Computed values

Within PET-OMAD-S (machine-learned potential), Li2AgGe in Fm-3m is found to have an E_f of -0.2 eV per atom.

CdZnW2O6 in R3 was studied in DFT (PBE) (remark: doubtful: it includes the strain energy of another functional's geometry), where its E_f equals -1.5 eV per atom.

CaHgBi in F-43m was studied in PET-MAD-S 1.6 (machine-learned potential), where its E_f equals -0.5 eV per atom.

AuNi3Sn4 in C2/m was studied in MACE-MPA-0 (machine-learned potential), where its E_f equals -0.2 eV per atom.

Within DFT (r2SCAN), Cu2ScGaO4 in P-3m1 is found to have an E_f of -2.0 eV per atom.

Within MACE-MPA-0 (machine-learned potential), HfTa3Al2C2 in P3m1 is found to have an E_f of -0.6 eV per atom.

Within LAK, LiMoSe2 in R-3m (remark: doubtful: it includes the strain energy of another functional's geometry) is found to have an E_f of -0.5 eV per atom.

SnSi4Ge5 in I-4 was studied in PET-OMat-S (machine-learned potential), where its E_f equals 0.0 eV per atom.

LiLaSn2O6 in Pmm2 was studied in MACE-MPA-0 (machine-learned potential), where its E_f equals -2.2 eV per atom.

Within r2SCAN+D3(BJ), Al2SeS in P-6m2 (P-6m2 ordering, 0% unlike pairs) is found to have an E_f of -0.9 eV per atom.

Au2HgSnSe4 in I-42m was studied in DFT (PBE) (remark: doubtful: it includes the strain energy of another functional's geometry), where its E_f equals -0.1 eV per atom.

Within DFT (r2SCAN), Ga4Al3As7 in Cm (Cm order with 43% unlike pairs) is found to have an E_f of -0.5 eV per atom.

Within DFT (PBEsol), PbGe2S3 in Immm is found to have an E_f of -0.3 eV per atom.

RuCoSnAl in P4mm was studied in TPSS (remark: doubtful: it includes the strain energy of another functional's geometry), where its E_f equals -0.3 eV per atom.

Within DFT (PBE), Y4Fe3B6 in R-3m is found to have an E_f of -0.4 eV per atom.

Measurements on SiO2 (P41212) find a formation enthalpy of -909.5 kJ/mol (α-cristobalite, 298 K). alpha-cristobalite SiO2 in P41212 was studied in DFT (PBEsol), where its E_f equals -2.9 eV per atom.